ZnF₂(s) (P42/mnm), etch reaction ZnF2(s) + 2 HNMe2(g) → Zn(NMe2)2(g) + 2 HF(g) by r2SCAN+rVV10 => overall reaction energy per atom removed 4.09 eV